Simulation summary

Formula & Case & Theory & Remark & Decadic logarithm of the reverse reaction rate constant, k in s⁻¹, at 250 °C \\
\hline
clean tungsten (110) surface & reaction C2F3O* → CF3* + CO* at a full inhibitor layer of CF3COOH (bound by CF3COOH → C2OF3* + O* + ½ H2; 3.4 per nm²), lateral cell area: 1.48 nm² & transition-state theory on r2SCAN+rVV10 & this method missed its lab check on layers' densities and losses; the products may lie far above their lowest places & 5.9 \\
pristine (100) surface of TiN & reaction [C5H7O2]* + Zr(NMe2)4 → NMe2* + [C5H7O2]Zr(NMe2)3* (Zr(NMe2)4 = tetrakis(dimethylamido)zirconium) at a full inhibitor layer of acetylacetone (enol) (bound by Hacac → C5H7O2* + ½ H2; 3.4 per nm²), less one molecule per cell,, A = 1.78 nm², P = 10 Pa & transition-state theory on r2SCAN+rVV10 & not checked against measurements; other bonds change too; with estimated vibrations & 3.2 \\